- F (space group C2/m): HSE06+D3(BJ) computed E$_g$ (direct) 6.560 eV